(10-10) surface of fluorinated wurtzite-type ZnO, 11.9 F atoms/nm², ligand transfer F* + HCOOH → HCOO* + HF, which hands HCOO to a top Zn atom (originally bonded to 4 F and 1 O), 1.34 nm² cell by r²SCAN+rVV10 (remark: the surface is metastable, as it has a lower form) -> qTS(F) of the reacting atom (Bader) -0.76 e, qTS(H) of the reacting atom (Bader) 0.68 e
diffusion of the Si vacancy along the coincidence interface of Si-terminated CoSi2(111) with two sheets of graphene, matched at 3:7 surface cells, rotated by 10.9°, graphene strained by 0.1% and 0.1% by r²SCAN+rVV10 (remark: the same calculation in r2SCAN missed its lab check; an idealized interface) -> defect formation energy at the boundary minus that of the same defect in bulk CoSi2 -0.95 eV
fully strained (unrelaxed in-plane) epitaxial W layer on Nb(100) by r²SCAN+rVV10 (remark: this method missed its lab check on wetting) -> formation energy per atom of monolayer 1 relative to the unstrained bulk metal (negative = wetting) 0.99 eV, energy cost per atom of growing monolayer 2 from strain-free bulk metal 0.14 eV, energy cost per atom of growing monolayer 3 from strain-free bulk metal 0.23 eV, γ(1 ML/substrate) − γ(bare substrate), with μ_metal = E_bulk 1.47 J/m2, Eb per atom at 1 ML vs. free atoms (positive = bound) 7.36 eV, overlayer-to-subsurface energy difference per atom, E_sub − E_surf, for the first ML capped by one substrate layer -0.96 eV
the gas-phase dissociative ionization e⁻ + CuCp(PMe3) → CuCp + PMe3⁺ + 2 e⁻ by PBE0-D3(BJ)//ωB97X-D3(BJ) (remark: not checked against measurements) -> Eth (thermochemical, 0 K) 9.88 eV
polar orthorhombic (Pca21) HfO2 with Ce on 3.12% of the cation sites, stress-free, one quasi-random Hf31CeO64 cell, lowest unconstrained path found for polarization reversal in 32 formula units by LDA (remark: not checked against measurements) -> ferroelectric switching energy barrier 60.4 meV per formula unit
beta-gallium sesquioxide [C2/m, monoclinic], oxygen monovacancy (V_O), threefold (two octahedral Ga neighbors) O site, charge +2 by HSE06 (partly with r²SCAN force constants) + T-matrix (remark: not checked against measurements; the defect's scattering is probably a little low; a weak resonance can come from the cell's size; a lower structure may have been missed; this charge state may not be the stable one) -> frequency of resonant phonon scattering 2.0 THz
alpha-quartz silicon(IV) oxide [P3_221, trigonal], scandium substitutional on silicon (ScSi), in its lowest form at each charge by HSEsol (remark: not checked against measurements) -> (0/−1) level relative to the valence band maximum 1.38 eV, dε(0/-1)/dP, referenced to the VBM 11 meV/GPa, pressure dependence of the (0/-1) level depth below EC, d(EC − ET)/dP 93 meV/GPa
gas-phase bond fission of AlCl3(CO) yielding AlCl2(CO) + Cl by CCSD(T)//ωB97X-D3(BJ) (remark: not checked against measurements) -> bond dissociation energy at 0 K 5.16 eV
TiSi2 [Fddd], Ta on Ti's site, with a the shortest axis and c the longest by PBEsol (remark: not checked against measurements) -> formation energy relative to the most stable Ta site in the extreme Ti-rich limit, where a native defect has zero formation energy 0.00 eV, formation energy relative to the most stable Ta site in the extreme Si-rich limit, where a native defect has zero formation energy 0.00 eV, ΔEf relative to the most stable Ta site (midpoint chemical potentials) 0.00 eV
single Sn atom on pristine α-Al2O3(0001), unreacted with the surface by PBEsol (remark: the same calculation in r2SCAN+rVV10 missed its lab check; the program warned about an electronic state) -> adatom adsorption energy vs. free atom, sign chosen so that positive means bound 2.01 eV
gas-phase reaction Al(N(CH3)2)(CH3)2 → Al(CH3) + N(CH3)3 by r²SCAN+rVV10//PBE0-D3(BJ) (remark: not checked against measurements) -> heat of reaction, ΔH, at 298 K 279.1 kJ/mol
alpha-Ti [P63/mmc], Ge on Ti's site by RPBE (remark: the same calculation in PBEsol missed its lab check) -> P_min, lowest principal value of the elastic dipole tensor Pij (P > 0 for expansion) -3.4 eV, P2, elastic dipole tensor eigenvalue with P1 ≤ P2 ≤ P3 (positive for expansion) -3.4 eV, elastic dipole tensor, max. principal value (> 0 for expansion) -2.7 eV
gas-phase reaction Nb(CH3O)5 → Nb(CH3O)3(HCHO) + CH3OH by transition-state theory on ωB97M-V//PBE0-D3(BJ) with Lindemann falloff (remark: this method missed its lab check on main-group rates) -> log₁₀ of the unimolecular rate constant k_uni (s⁻¹) at 300 °C in 100 Pa of N2 -4.1
W(CO)2(NH3)⁻ formation through loss of neutral CO in DEA to gaseous W(CO)3(NH3) by B2GP-PLYP-D3(BJ)//ωB97X-D3(BJ) (remark: not checked against measurements) -> Eth (thermochemical, 0 K) 2.19 eV
surface reaction AlBr(ads) → Al(ads) + Br(ads) on Mo(110) by harmonic transition-state theory on rev-vdW-DF2 (remark: this method missed its lab check on barriers; an earlier saddle may be higher; the saddle is mainly another motion than the bond's breaking) -> log10(k1/s⁻¹), forward step, T = 200 °C 11.9, log10(k1/s⁻¹), forward step, T = 300 °C 12.0, log10(k1/s⁻¹), forward step, T = 400 °C 12.0, log10(k_rev/s⁻¹) at 300 °C, per site at unit coverages 7.7, reactive sticking coefficient at 300 °C (log10) 0.0
alpha-AlF3 [R-3c], N on F's site, with the pure elements as reservoirs by rev-vdW-DF2 with HSE06 band edges (remark: not checked against measurements) -> formation energy ΔEf with the Fermi level at the center of the bandgap 7.73 eV, q minimizing the formation energy E_f(q) at EF = Eg/2 above the VBM 0.00 e
reaction HF* → F* + H* on Si-terminated tetragonal MoSi2(112) precovered with 14.5 F per nm², 1.24 nm² cell by harmonic transition-state theory on optB88-vdW//rev-vdW-DF2 (remark: the same calculation in rev-vdW-DF2 missed its lab check on clean surfaces' barriers; the layer has a lower arrangement that the search missed; the surface itself rearranges; the layer rearranges into a higher form than its reference, and a lower one may exist; may include a further rebuilding of the surface) -> log10 of the reactive sticking coefficient at 300 °C, neglecting site blocking by the layer -7.9
amorphous In-Ga-Zn-O (In:Ga:Zn = 4:2:3), O atom (bonded to 3 In and 1 Zn; 3.29 Å from the defect) at an O vacancy (charge 0; the missing O was bonded to 3 In and 1 Zn; nearest metals Zn at 1.8 Å, In at 2.1 Å, In at 2.6 Å, In at 2.7 Å and Ga at 3.1 Å) by LAK on r²SCAN geometries (remark: such values missed their lab check; a learned potential made the glass) -> oxygen-17 quadrupolar coupling C_Q -2.29 MHz
cubic boron monoarsenide [F-43m, cubic], beryllium substitutional on boron (BeB) by HSE06 (remark: not checked against measurements) -> highest thermodynamically stable charge state 0.00 e, lowest stable defect charge state -1 e
4H-carborundum, fluorine-vacancy pair (F_i–V_Si), 4H polytype, charge 0, spin 3/2, on the hexagonal site of Si, about Cs symmetry, nucleus: C with 3 Si at 1.83 to 1.84 Å, with the most spin, mean of 3 alike by PBEsol on HSE06 geometries (remark: a state with opposed spins is lower; not HSE06's ground state) -> A_iso(¹³C) 28.3 MHz, anisotropic ¹³C HFC A_aniso (A∥ = A_iso + 2A_aniso) 20.1 MHz, net unpaired spin inside the atomic Voronoi polyhedron 0.670 electrons
gas-phase reaction WOF4 + CH3OH → WO(CH3O)F3 + HF by PW6B95-D3(BJ)//ωB97X-D3(BJ) (remark: the same calculation in ωB97M-V missed its lab check on transition metals' reaction enthalpies) -> reaction enthalpy ΔHr (298 K) -1.1 kJ/mol
Ca + Ni system (two neutral atoms in free space), lowest electronic state found, positive if the Ni end is positive by scalar-relativistic r²SCAN -> electric dipole moment at an internuclear distance of 1.8 Å -4.43 D, electric dipole moment at an internuclear distance of 2 Å -4.57 D
SiH3 on H-terminated Si0.5Ge0.5(100)-(2×1), with one H per dimer atom, coverage 0.82 per nm², intact by RPBE-D3//r²SCAN+rVV10 (remark: not checked against measurements; one random arrangement of the alloy; at best metastable, as a reacted form is lower in r2SCAN+rVV10; a bond of the surface opens) -> adsorption energy E_ads (negative = exothermic) -0.96 eV
F + Sn system (two neutral atoms in free space), lowest electronic state found, head-on collision, by centre-of-mass energy by scalar-relativistic CCSD(T) (remark: not checked against measurements) -> apsis of the collision at 1000 eV 0.4833 Å, apsis of the collision at 3000 eV 0.3151 Å